[r2SCAN] InGaZnO4 (amorphous, low density, 4.75 g/cm³), O atom (bonded to 1 Ga and 2 Zn; 3.23 Å from the defect) at an O vacancy (charge +2; the missing O was bonded to 2 Ga and 2 Zn; nearest metals Ga at 1.7 Å, Zn at 2.1 Å, Ga at 2.5 Å, Zn at 2.7 Å and Ga at 3.1 Å) (remark: not checked against measurements; a learned potential made the glass; includes a lasting rearrangement of the glass; without the cell's charged background, about 0.2 eV higher per unit of positive charge; with the core hole its sign may differ): initial-state chemical shift of the O 1s binding energy from its mean in the defect-free film = 0.34 eV, initial-state contribution to the O 1s binding energy shift, referenced to the same atom with no defect present = 0.51 eV